First-principles data

When the elementary step CH<sub>3</sub>CH<sub>2</sub>I* → CH<sub>2</sub>CH<sub>2</sub>I* + H* on O-covered Mo(110) with 10.7 preadsorbed O atoms per nm² (A = 1.12 nm²) is calculated with rev-vdW-DF2 (remark: this method missed its lab check on clean surfaces' barriers; the layer has a lower arrangement that the search missed; the barrier may be too high, as the path starts above the reactants' lowest state; the layer rearranges into a higher form than its reference, and a lower one may exist; the clean surface's value is doubtful; further bonds break past the saddle), the TS energy shift, covered minus clean surface, gas-referenced is 1.30 eV.
When the reaction RuCp2* → Ru(Cp)* + (Cp)* on Ru(0001) precovered with 3.8 CO per nm² (A = 1.59 nm²) is calculated with optB88-vdW//rev-vdW-DF2 (remark: the same calculation in rev-vdW-DF2 missed its lab check on clean surfaces' barriers; the saddle is mainly another motion than the bond's breaking; the clean surface's value is doubtful), the TS energy shift, covered minus clean surface, gas-referenced is -0.24 eV.